crystal & space group & functional & remark & net magnetic moment μ [Bohr magnetons per atom] \\
\hline
YPtCd2 & Cmcm & r2SCAN meta-GGA & - & 0.00 \\
Tl3PdBr5 & Immm & r2SCAN+rVV10 & - & 0.00 \\
Mn2Fe2Co3Ni & P4/mmm & r2SCAN meta-GGA & - & 2.37 \\
NiPt2B2 & P63/mmc & r2SCAN meta-GGA & - & 0.00 \\
VSI & P21/m & r2SCAN+rVV10 & - & 0.67 \\
ZrTa7NbS & P4/nmm & DFT (PBE) & - & 0.00 \\
AsSeBr & P3m1 & r2SCAN+rVV10 & - & 0.00 \\
TmNiBeSi & Cmc21 & DFT (PBE) & 4f moments left out & 0.00 \\
MnF2·2H2O & Imm2 & r2SCAN+rVV10 & - & 0.00 \\
Ac2MgVO6 & Pmna & PBE+U & - & 0.00 \\
Mn2CuZn & Fm-3m & r2SCAN meta-GGA & - & 0.00 \\
Eu3BO6 & Cmc21 & r2SCAN meta-GGA & - & 1.80 \\
NbSbO & P4/nmm & r2SCAN meta-GGA & - & 0.38 \\
Ba2Ca5Ir3N8 & P4mm & r2SCAN meta-GGA & - & 0.10 \\
AlPS4 & P-42c & r2SCAN+rVV10 & - & 0.00 \\
HfSe2S3 & P21/m & r2SCAN+rVV10 & - & 0.00 \\
CrF3 (chromium trifluoride) & P6/mmm & r2SCAN+U & - & 0.00 \\
BaPtO3 (barium platinate) & P63mc & r2SCAN meta-GGA & - & 0.00 \\
alpha-ruthenium tetraphosphide & - & DFT (PBE) & - & 0.00 \\
Ba2IrC2 & Pnma & DFT (PBE) & - & 0.00 \\
LiCoNiSn & F-43m & r2SCAN meta-GGA & - & 0.00 \\
MgCN2 (magnesium carbodiimide) & R-3m & DFT (PBE) & - & 0.00 \\
BeSbF5 & P-1 & r2SCAN+rVV10 & - & 0.00 \\
Sr2HgPb & Fm-3m & r2SCAN meta-GGA & - & 0.00 \\
Y2TeSe2 & C2/m & HSE06 hybrid DFT & - & 0.00 \\
CsFeGeO4 & Cm & DFT (PBE) & - & 0.00 \\
Mg4P2Te & R3m & HSE06 hybrid DFT & - & 0.00 \\
PbZrF8 & I-4m2 & r2SCAN+rVV10 & - & 0.00 \\
Na10Pt3Au7 & R-3m & r2SCAN meta-GGA & - & 0.00 \\
Ca(N3)2 & P-1 & r2SCAN meta-GGA & - & 0.00 \\
Rb2TlScI6 & Fm-3m & HSEsol & - & 0.00 \\
Ta2S4I & P-3m1 & r2SCAN+rVV10 & - & 0.19 \\